Formula, Case, Functional, Energy of the S = 1 state relative to the S = 0 state [kJ/mol]
gaseous Hf(C12H14NO)2(NMe2)2 (C12H14NO has SMILES CC([O-])=CC(C)=Nc1ccc(C)cc1), "from the crystal with space group P21/c, 4 formula units per primitive cell", r2SCAN on an unrelaxed geometry taken from a crystal, 238
gaseous W(iPr-amd)(C5Me5)(CO)2, "from the crystal with space group P212121, 4 formula units per primitive cell", r2SCAN on an unrelaxed geometry taken from a crystal, 182